Computed values

Task: estimate the HSE06 result for a cobalt-for-aluminum substitution (CoAl) in wurtzite aluminum nitride [P63mc] (charge 0, spin 2, about Cs symmetry, nucleus: Al with 4 N at 1.89 to 1.90 Å, 3.11 Å from the atom with the most spin, mean of 2 alike).
Answer: spin density integrated over the atom's Voronoi cell 0.011 electrons, site-projected net spin of s character (PAW sphere) 0.002 electrons, spin-up minus spin-down p occupation in the atom's PAW sphere 0.003 electrons and d-projected spin magnetization within the atom's PAW sphere 0.003 electrons

Task: estimate the r2SCAN+rVV10 result for the etch step CCl4(g) → CCl3 (near the surface, with no covalent bond to it) + Cl (on 1 Al), with the surface's Al-O formed, where the CCl3 is held as a cation (CCl4 breaking its C-Cl bond) on bare amorphous Al2O3 (1.11 nm² cell) (remark: one patch of a glass that a learned potential made; charges from the smooth valence density).
Answer: net Bader charge on the atoms originating from the gas at the transition state -0.03 e and combined Bader charge of the atoms originally in the gas phase, with the products still adsorbed -0.06 e

Task: estimate the HSE06 result for Al on Hf's site next to Sn on Hf's site in monoclinic HfO2 [P21/c] (charge 0, spin 1/2, about C1 symmetry, nucleus: O with 1 Al at 1.85 Å and 2 Hf at 2.04 to 2.13 Å, 2.64 Å from the atom with the most spin) (remark: a lower, rearranged state exists).
Answer: smallest-magnitude principal value of the ¹⁷O hyperfine tensor -0.70 MHz, ¹⁷O A-tensor eigenvalue of intermediate magnitude -0.78 MHz, principal component of A(¹⁷O) with the largest absolute value -18.9 MHz and A_iso^core(¹⁷O) 4.82 MHz

Q: What does rev-vdW-DF2//r2SCAN+rVV10 give for the removal of one surface atom as SrCl2(g) on SrO-terminated tetragonal SrTiO3(001), hydroxylated and reconstructed, with bridging OH (two Sr each) and lattice OH, and Cl in place of 3.3 OH per nm² (1.21 nm² cell) (remark: not checked against measurements; an upper bound)?
A: The removal energy of the most easily removed site found, with surface species providing any ligands is 4.05 eV.

Q: What does rev-vdW-DF2 give for the reaction Ir(cod)(Cp)* + O* → Ir(cyclo[CCHCHCHCH])(cod)* + OH* on Ir(211) precovered with 7.7 O per nm² (1.82 nm² cell, cod: 1,5-cyclooctadiene) (remark: the barrier may be too low, as DFT didn't follow the whole path)?
A: The TS C···H distance (bond cleavage) is 1.47 Å, the H-O separation at the saddle point for the nascent bond is 1.23 Å, the magnitude of the TS imaginary frequency with the slab atoms held fixed is 1440 cm^-1, the net Bader charge on the adsorbate in the activated complex is -0.04 e and the ZPE difference between transition state and initial state is -0.15 eV.

Q: What does PBEsol give for substitutional Ru on the Nb site at the 1/2⟨111⟩ 71° mixed dislocation in niobium metal [Im-3m] (Burgers vector 1/2⟨111⟩, line along ⟨111⟩, glide plane (110), one defect per 8.5 Å of line) (remark: the same calculation in r2SCAN missed its lab check in other metals)?
A: The binding energy to the dislocation (positive = attractive) is 0.15 eV.

Task: estimate the LAK on r2SCAN geometries result for an In atom (neighbours O at 2.05, 2.20 and 2.20 Å; nearest metal Zn at 2.90 Å; 2.78 Å from the defect) with the most spin in its sphere at an O vacancy holding one H (charge 0; as H on metal; the missing O was bonded to 3 In and 1 Ga; nearest metals Ga at 1.8 Å, In at 2.3 Å, In at 2.5 Å, In at 2.8 Å and In at 3.5 Å) in a-InGaZnO (In:Ga:Zn = 10:1:1) (remark: a learned potential made the glass; it may ionize in a larger cell; this form is never the stable one in HSE06).
Answer: spin-up minus spin-down s-electron count in the atomic PAW sphere 0.221 electrons, on-site p spin magnetisation within the PAW radius 0.094 electrons and local d spin magnetization in the PAW sphere -0.005 electrons

Q: What does LDA give for (Nd, Al) co-substituted perovskite BaTiO3 (1 Nd on Ba sites and 1 Al on Ti sites per 8 formula units) (one quasi-random cell, stress-free, space group R3m, pseudocubic axes a ≤ b ≤ c) (remark: not checked against measurements; includes local shifts around the defects)?
A: The average a-axis polar displacement of titanium atoms is 0.042 Å, the average Ti polar off-centering along b is 0.042 Å and the avg. Ti polar shift ∥ c is 0.042 Å.

Task: estimate the r2SCAN+rVV10//rev-vdW-DF2 result for the reaction HCl* + O* → OH* + Cl* on Al/Ru-terminated RuAl(110) (remark: not checked against measurements; the slab's lower magnetic state isn't used).
Answer: reaction energy E_rxn, non-interacting separate adsorbates -1.05 eV

Q: What does r²SCAN give for an O vacancy with one H 2.0 Å away (charge 0; as H on metal; the missing O was bonded to 1 In, 1 Ga and 1 Zn; the metals nearest to the vacant site are Ga at 1.7 Å, In at 2.3 Å, Zn at 2.6 Å, Zn at 2.9 Å and Ga at 3.4 Å) in a-InGaZnO (In:Ga:Zn = 2:1:1) (remark: not checked against measurements; a learned potential made the glass; this form is never the stable one in HSE06)?
A: The rms width of the whole ESR spectrum from In, Ga and H hyperfine coupling is 102.7 mT, the rms EPR linewidth ΔB_rms (whole pattern, In, Ga and H hyperfine structure, top-contributing nucleus left out) is 15.1 mT and the fractional spin participation ratio in a supercell of approximately 170 atoms is 0.029.

Task: estimate the r2SCAN ΔSCF result for the O atom (of those within 4 Å) whose 1s level changes most at an O vacancy holding two H (charge 0) in indium zinc oxide (amorphous, 1 In per 5 Zn) (remark: not checked against measurements; a learned potential made the glass).
Answer: site-averaged O 1s CLS (6 sites, site BE minus mean O BE in the defect-free film) -0.39 eV, shift in O 1s core-electron binding energy (ΔCEBE) from the O average of the film without defects, minimum of 6 sites -0.82 eV, maximum ΔE_B(O 1s) over 6 sites, referenced to the mean for O in the defect-free film 0.13 eV and 1-sigma scatter of the oxygen 1s core-electron binding energy shift (ΔCEBE) across 6 sites 0.33 eV

Task: estimate the RPBE//r2SCAN+rVV10 result for the reaction H(surface) + 1/2 Cl2(g) → Cl(surface) + 1/2 H2(g) on H-terminated 4H-SiC(000-1) (one H per top C) with 1.0 H per nm² replaced by Cl (0.98 nm² cell) (remark: r2SCAN+rVV10 missed its lab check on metals; on the hexagonally stacked one of this polytype's two terraces).
Answer: ΔE_r averaged over coverage from 0 to this value 0.05 eV